{"compound": "O vacancy with added F near the interface of orthorhombic Hf0.5Zr0.5O2(100) on amorphous SiO2", "system": "0.7 Å from interface 1, on the orthorhombic Hf0.5Zr0.5O2 side", "method": "r2SCAN meta-GGA", "remark": "one site in one model; not checked against measurements", "binding energy (positive if bound) relative to interstitial F 3.5 Å into the orthorhombic Hf0.5Zr0.5O2 (Fermi level at the VBM of orthorhombic Hf0.5Zr0.5O2) [eV]": 0.81, "binding energy (positive if bound) relative to interstitial F 3.5 Å into the orthorhombic Hf0.5Zr0.5O2 (Fermi level at mid-gap of orthorhombic Hf0.5Zr0.5O2) [eV]": 2.84, "binding energy (positive if bound) relative to interstitial F 3.5 Å into the orthorhombic Hf0.5Zr0.5O2 (Fermi level at the CBM of orthorhombic Hf0.5Zr0.5O2) [eV]": 1.63}